Calculated properties

With r²SCAN molecular dynamics, we obtain for the recoil ejection of HfF2 from the surface of fluorinated m-HfO2(001) (7.6 bridging F nm⁻²) (E_kick = 15.49 eV away from the surface along its normal, on HfF2 as a whole incl. bridging ligands, single run, 4 Hf-O and 2 F-Hf anchoring bonds, Hf 1.13 Å below the topmost atom, 1.06 nm² cell, 0 K, fragment tracked as kicked atoms with attached ligands, dissociated ones removed) (remark: may be off, as the trajectory didn't conserve energy well) a m_sph of the departing fragment at t = 171.31 fs of 0.00 μ_B, a m_sph of the departing fragment at t = 219.21 fs of 0.00 μ_B and a m_sph of the departing fragment at t = 284.89 fs of 0.00 μ_B. With r²SCAN molecular dynamics, we obtain for the recoil ejection of AlF from the surface of fluorinated α-Al2O3(0001) with 15.3 bridging F per nm² (outward-normal kick to the whole AlF group incl. shared ligands, 3 Al-O, 2 Al-F and 1 F-Al bonds to the surface, Al 0.84 Å below the highest atom, 1.37 nm² cell, 0 K, one trajectory, 7.416 eV recoil, departing fragment = kicked atoms plus ligands that stayed on them, minus any that broke away) (remark: may be off, as the trajectory didn't conserve energy well) a m_sph of the departing fragment at t = 154.67 fs of 0.00 μ_B.